First-principles data

Q: What does PBEsol give for the neutral tin vacancy in trigonal Ba3Sn2BiO9 (space group P-3m1) (supercell of 30 atoms) (remark: doubtful: a missing or small moment may come from starting with too little spin, or none)?
A: The DOS within ~0.4 eV of E_F is 0.589 states/eV per atom.